adsorbed BO on Mo(321)
functional: rev-vdW-DF2
shortest B-Mo distance (adsorbate B, surface Mo): 2.29 Å
shortest O-Mo distance (adsorbate O, surface Mo): 2.14 Å
boron–oxygen bond length in the adsorbate: 1.38 Å